Crystal & Symmetry & Case & Theory & Remark & WF [eV] \\
\hline
AuCoHf2 & P21/m, monoclinic & (100) surface, 10.0 Å thick film & MS-PBEl & - & 4.25 \\
NpH2 & Fm-3m & (111) surface, 11.8 Å film & PBEsol & not the ground state & 3.30 \\
RhZn2Ga & P63/mmc & (0001) surface, 4.0 Å film & HSE06 & doubtful & 3.96 \\
AgAuPdSc & I-4m2, tetragonal & (100) surface, 8.0 Å thick film & LDA & - & 4.21 \\
HfTeSe4 & - & Br atom occupying a Se lattice site (next to 2 Hf and 1 Te) in a sheet, 1 in every 24 substituted & optPBE-vdW & doubtful & 4.70 \\
Al3AgNiPt & P3m1, trigonal & (11-20) surface, 4.3 Å thick film & r2SCAN & - & 4.57 \\
Sn4CuCo & R-3m, rhombohedral & (11-20) surface, 4.4 Å thick film & SOGGA & - & 4.29 \\
Sn2PtLa2 & C2/m, monoclinic & (010) surface, 4.6 Å thick film & r2SCAN+rVV10 & - & 3.01 \\
BiYLa & P4/nmm, tetragonal & (100) surface, 9.2 Å thick film & HSE06 & - & 3.14 \\
ordered GeS0.5Se0.5 & - & neutral antisite Ge on the Se sublattice in a sheet, supercell size: 32 atoms & PBEsol & doubtful & 4.40 \\
Pd2SrSb & Pnma, orthorhombic & (001) surface, 9.5 Å thick film & PBEsol & - & 3.58 \\
GaIn2Mg6 & P-62m, hexagonal & (10-10) surface, 6.9 Å thick film & LDA & - & 4.17 \\
Pd2PtCo3 & C2/m, monoclinic & (100) surface, 10.9 Å thick film & HSE12s & - & 4.33 \\
AlZn3Ca & I4mm, tetragonal & (100) surface, 6.2 Å thick film & HSEsol & - & 3.75 \\
Pd7Pt3 & C2/m, monoclinic & (100) surface, 6.9 Å thick film & HSEsol & - & 4.98 \\
Ni2RhRu & I-4m2, tetragonal & (100) surface, 3.6 Å thick film & HSE06 & - & 4.98 \\
TiTaSi2 & R-3m, rhombohedral & (11-20) surface, 3.6 Å thick film & BLYP & - & 3.85 \\
Bi2PtSe & R-3m, rhombohedral & (11-20) surface, 4.0 Å thick film & TM & doubtful & 4.22 \\
BaPt2Sb2 & C2/m & (110) surface, 19.1 Å film & vdW-DF2 & - & 4.06 \\
Ag2Zn8Ga & C2/m & (100) surface, 6.7 Å film & HSE12 & - & 4.35 \\
CrIr2 & - & (001) film, about 8 Å thick ({0001} on the underlying hexagonal axes), with Pd for the outermost Ir & PBEsol & - & 5.01 \\
GaRuO4 & - & (001) surface slab, thickness ≈ 8 Å, indexed as {101} in the underlying tetragonal cell & PBEsol & - & 5.92 \\
Sn2CaSe3 & C2/m, monoclinic & (010) surface, 6.3 Å thick film & r2SCAN & - & 4.76 \\
Al8RhIr2 & Immm, orthorhombic & (001) surface, 5.7 Å thick film & r2SCAN+SOC & - & 4.68 \\
Cu2Hf & P6/mmm, hexagonal & (10-11) surface, 6.7 Å thick film & optB86b-vdW & - & 4.19 \\
Zn2Y2Ca & - & (100) surface slab, ~12 Å thick, indexed on the ordered crystal's axes & PBEsol & - & 3.45 \\
Ga2Ag7Au2 & C2/m, monoclinic & (110) surface, 13.9 Å thick film & PBEsol & - & 4.44 \\
RuWV & P4/nmm, tetragonal & (100) surface, 4.5 Å thick film & PBEsol & - & 4.13 \\
Al2MoTi3 & P-3m1, trigonal & (10-10) surface, 3.9 Å thick film & LDA & - & 4.07 \\
Mg3Ge2 & P43212, tetragonal & (100) surface, 5.3 Å thick film & r2SCAN & - & 3.85 \\
Eu2O2S & P-3m1, trigonal & (10-11) surface, 8.9 Å thick film & PBEsol & - & 2.51 \\
NiCoFe & P4/mmm, tetragonal & (110) surface, 6.9 Å thick film & PBEsol & - & 4.79 \\